- InAlP2 (space group P-4m2), interstitial Co: DD-RSH-CAM (remark: this charge state isn't settled) closest cobalt–phosphorus distance, charge state +2 2.41 Å, closest cobalt–phosphorus distance, charge state +1 2.35 Å, closest cobalt–phosphorus distance, charge state 0 2.39 Å